Compound & System & Method & Remark & Result \\
\hline
amorphous HfO$_{2}$ substrate (OH coverage 6.7 nm⁻²) bearing the MoF$_{5}$* and F* fragments of MoF$_{6}$ in a relaxed configuration where Mo has pulled one O off the surface & reaction MoOF5* + H2 → MoHOF4* + HF, 1.19 nm² cell, gas at 10 Pa & transition-state theory on optB88-vdW//r2SCAN+rVV10 & not checked against measurements; one patch of a glass that a learned potential made; the precursor's own reaction is doubtful; with estimated vibrations & Arrhenius activation energy for desorption of the gaseous product at 250 °C 0.58 eV; log10 k in s⁻¹ for the product desorption step at 250 °C 10.2 \\
amorphous Al2O3 with 7.2 OH per nm² & reaction OH* + aniline → NHPh* + H2O, 1.11 nm² cell, gas at 10 Pa & transition-state theory on ωB97M-V//r2SCAN+rVV10 & not checked against measurements; one patch of a glass that a learned potential made; the slab has a lower form & Arrhenius activation energy for desorption of the gaseous product at 250 °C 0.47 eV; log10 k in s⁻¹ for the product desorption step at 250 °C 11.2 \\
amorphous Si$_{3}$N$_{4}$, surface groups: 4.3 NH$_{2}$/nm² + 4.3 NH/nm² & reaction N-H* + MoO2Br2 → N-MoO2Br* + HBr at a full inhibitor layer of acetylacetone (enol) (bound by Hacac + NH2* → C5H7O2* + NH3; 3.4 per nm²), 1.16 nm² cell, gas at 10 Pa & transition-state theory on optB88-vdW//r2SCAN+rVV10 & not checked against measurements; its edge-sharing tetrahedra may be unusually reactive; one patch of a glass that a learned potential made; other bonds change too; the separated products may be too high; the slab has a lower form; with estimated vibrations & Arrhenius activation energy for desorption of the gaseous product at 400 °C 0.54 eV; log10 k in s⁻¹ for the product desorption step at 400 °C 11.4 \\
methylated amorphous SiO2 (a model of SiOCH), with 2.8 Si-CH3 and 1.4 OH per nm² & reaction [C4H10O3Si]H* + Ru(EtCp)2 → [C4H10O3Si]Ru(EtCp)* + EtCpH (Ru(EtCp)2 = bis(ethylcyclopentadienyl)ruthenium) at a full inhibitor layer of butyltrihydroxysilane (bound by Si(nBu)(OH)3 → SiC4H11O3* + H*; 2.8 per nm²), less one molecule per cell,, 1.45 nm² cell, gas at 10 Pa & transition-state theory on optB88-vdW//r2SCAN+rVV10 & not checked against measurements; one patch of a glass that a learned potential made; the separated products may be too high; the slab may have a lower form; with estimated vibrations & Arrhenius activation energy for desorption of the gaseous product at 250 °C 1.41 eV; log10 k in s⁻¹ for the product desorption step at 250 °C 5.6 \\